compound & space group & case & functional & γ$_{surf}$ [J m-2] \\
\hline
monoclinic lanthanum oxyorthosilicate & - & (10$\bar{1}$) facet & r²SCAN & 0.77 \\
KSiON & P2$_{1}$2$_{1}$2$_{1}$, #19 & (101) facet & r²SCAN & 0.97 \\
In$_{2}$Tl$_{2}$AuPt$_{3}$BaK & Pm, #6 & (102) facet & GGA-PBEsol & 0.65 \\
silver sulphide & P2$_{1}$2$_{1}$2$_{1}$, #19 & (110) facet & r²SCAN & 0.37 \\